Calculated properties

Crystal	Symmetry	Case	Method	Remark	Result
Mg₃La₂LuN₃O₃	C2/m, No. 12	-	r2SCAN+D3(BJ)	doubtful	hole mass (harmonic mean over directions) 0.931 m_e
PbCr₂O₅	P2₁/m, No. 11	-	DFT-HSE06	not the ground state; doubtful	hole mass (harmonic mean over directions) 2.800 m_e
S	P3₂21, No. 154	-	PBEsol+D3(BJ)	-	hole mass (harmonic mean over directions) 1.721 m_e
SnPtS₄	P3m1, No. 156	(0001) plane strained biaxially by -3%	r2SCAN+rVV10	-	hole mass (harmonic mean over directions) 1.388 m_e; energy relative to the unstrained cell 25.07 meV/atom; mean in-plane stress, positive in tension -6.461 GPa
TiSSe	I2₁2₁2₁, No. 24	-	DFT-PBEsol	-	hole mass (harmonic mean over directions) 0.779 m_e
MgHgS₂	P3m1, No. 156	at 2 GPa	DFT (LDA)	-	hole mass (harmonic mean over directions) 0.254 m_e
BaNiO₂	Cmcm, No. 63	(100) plane strained biaxially by +1.6%	DFT-r2SCAN	doubtful	hole mass (harmonic mean over directions) 1.417 m_e
Ti₃Ni₃PtSb₄	Cm, No. 8	-	BEEF-vdW	-	hole mass (harmonic mean over directions) 0.779 m_e
SnH3Cl	Cmc21	-	rVV10	-	hole mass (harmonic mean over directions) 1.375 m_e
Zr₆MoWN₁₂	Cm, No. 8	uniaxially strained by +1% along [010]	DFT-r2SCAN	doubtful	hole mass (harmonic mean over directions) 1.582 m_e
KTP-type RbTiPO₅	-	at 2.5 GPa	DFT-r2SCAN	doubtful	hole mass (harmonic mean over directions) 1.966 m_e
BeAg₂SiS₄	C2, No. 5	chemically ordered, C2	DFT-PBEsol	doubtful	hole mass (harmonic mean over directions) 0.789 m_e